When XeF3(010) [P21/c]/TaON(11-1) [P21/c] is calculated with r2SCAN+rVV10, the work of separation per unit area is 1.38 J/m^2, the shortest interatomic distance across the interface is 1.90 Å and the dipole-induced potential shift at the interface is -0.0397 eV.
When Ca3GeO(110) [Imma] on SrZnO2(100) [Pnma] is calculated with r2SCAN+rVV10 with HSE06 band edges, the valence band discontinuity ΔEv (positive if higher in Ca3GeO) is 3.63 eV and the conduction band discontinuity ΔEc (positive if higher in Ca3GeO) is 0.383 eV.